| Formula | Case | Theory | Remark | Result |
|---|---|---|---|---|
| MeOH adsorbed on Si(111), with one CH3 on each top Si atom | coverage 0.87 per nm², intact | ωB97M-V//r2SCAN+rVV10 | not checked against measurements | Ead (negative values indicate attraction to the surface) -0.20 eV |
| MoCl5 on the (110) surface of molybdenum precovered with 7.1 CH3 species per nm² | 1.12 nm² cell | RPBE//rev-vdW-DF2 | the same calculation in rev-vdW-DF2 missed its lab check on clean surfaces; the layer rearranges into a higher form than its reference, and a lower one may exist | adsorption energy, with more negative values meaning stronger binding 1.24 eV |
| AlH(CH3)Br on Al/Sc-terminated Al3Sc(111) | - | r2SCAN+rVV10//rev-vdW-DF2 | the same calculation in rev-vdW-DF2 missed its lab check; some starts fell apart, so it may be short-lived | adsorption energy, with more negative values meaning stronger binding -1.95 eV; formation energy relative to Al(s), HBr(g), CH4(g) and H2(g) -1.90 eV |
| TiCl4 on H-terminated diamond(100)-(2×1), one H per dimer atom | coverage 0.99 per nm², intact | rev-vdW-DF2//r2SCAN+rVV10 | not checked against measurements; the gap nearly closes, so it's sensitive to the cell and method | Ead (negative values indicate attraction to the surface) -0.33 eV |
| AlMe2(OiPr) adsorbed on dried amorphous SiO2, with strained, exposed Si and 1.4 free OH per nm² | coverage 0.69 per nm², intact | HSE06-D3//r2SCAN+rVV10 | the same calculation in r2SCAN+rVV10 missed its lab check; one small patch, and a learned potential made the glass; counts from the monomer, though the vapour can be largely dimers; the surface is metastable, as it has a lower form; at best metastable, as a reacted form is lower in r2SCAN+rVV10 | Ead (negative values indicate attraction to the surface) -2.37 eV |
| adsorbed AlHCl2 on Al-terminated RuAl(100) | - | rev-vdW-DF2 | this method missed its lab check | adsorption energy, with more negative values meaning stronger binding -2.52 eV; formation energy referenced to solid Al and gas-phase HCl and H2 -4.19 eV |
| ReO3Me adsorbed on bare Cu(111) | coverage 1.14 per nm², intact | vdW-DF2 | the same calculation in r2SCAN+rVV10 missed its lab check | Ead (negative values indicate attraction to the surface) -0.17 eV |
| Ti(OiPr)4 adsorbed on bare anatase TiO2(101) | coverage 0.52 per nm², intact | rev-vdW-DF2//r2SCAN+rVV10 | not checked against measurements; at best metastable, as a reacted form is lower in r2SCAN+rVV10 | Ead (negative values indicate attraction to the surface) -2.12 eV |
| CH3CH(CH3)NCCH2 on Al/Ni-terminated NiAl(110) | - | r2SCAN+rVV10//rev-vdW-DF2 | the same calculation in rev-vdW-DF2 missed its lab check | adsorption energy, with more negative values meaning stronger binding -2.13 eV; formation energy taking CH4(g), NH3(g) and H2(g) as reference states 4.77 eV |
| SiMe3(NMe2) adsorbed on a free monolayer of WSe2 | coverage 0.66 per nm², intact | r2SCAN+rVV10 | not checked against measurements | Ead (negative values indicate attraction to the surface) -0.53 eV |
| Al(CH2CHCH2)(N(CH3)2)2 adsorbed on Al/Ir-terminated IrAl(110) | - | RPBE//rev-vdW-DF2 | the same calculation in rev-vdW-DF2 missed its lab check | adsorption energy, with more negative values meaning stronger binding -1.47 eV; formation energy relative to Al(s), CH4(g), NH3(g) and H2(g) 6.49 eV |
| hexafluorobutadiene adsorbed on TiN(111), with a full layer of O in the places of the next N | coverage 1.08 per nm², intact | r2SCAN+rVV10 | not checked against measurements; an idealized termination | Ead (negative values indicate attraction to the surface) -0.56 eV |